DFT results

- Fm-3m ZrN(100) on P-6m2 MoC(10-10): r²SCAN+rVV10 ideal work of separation (W_sep) 3.22 J/m2, shortest interatomic distance across the interface 2.26 Å, work function difference (ZrN minus MoC) -3.23 eV